Simulation summary

| Compound | Space group | System | Functional | Remark | Result |
|---|---|---|---|---|---|
| Ba3BiAs4 | Immm | +2.25% uniaxial strain along [001], other dimensions held | HISS | - | calculated bandgap 0.00 eV |
| Zr₂CdN | Cmcm, no. 63 | - | r2SCAN meta-GGA | - | formation energy from the elements -1.10 eV/atom |
| AgCu4In3 | P3m1 | - | DFT (PBEsol) | - | mean atomic volume 16.8 A^3/atom |
| Ba₃In₄O₉ | R32, no. 155 | - | SevenNet-l3i5 (machine-learned potential) | - | elastic stiffness c44 24.91 GPa; VRH Poisson's ratio 0.325; polycrystalline longitudinal elastic wave velocity vl 4.930 km/s; transverse wave speed cT in a polycrystalline solid 2.512 km/s; elastic Debye temperature θD 331.8 K |
| Nb₂MoO₈ | Cmm2, no. 35 | - | N12-SX | - | calculated bandgap 2.84 eV |
| Pb₃GeSe₄ | Pm, no. 6 | P1-ordered | DFT-LDA | doubtful: it includes the strain energy of another functional's geometry | formation energy from the elements -0.25 eV/atom |
| Na₂MnSnS₄ | I-4, no. 82 | keeping the Na₂MnSnSe₄ lattice | HSE06 hybrid DFT | - | reflectivity R(λ = 589 nm) 16.12 %; optical constant n at 589 nm 2.342; Im(ñ) at 589 nm 0.000; optical constant n at 193 nm 2.283; Im(ñ) at 193 nm 1.268 |
| FrK₂Cu₃Sb₂ | R-3m, no. 166 | - | DFT (PBEsol) | - | mean atomic volume 29.2 A^3/atom |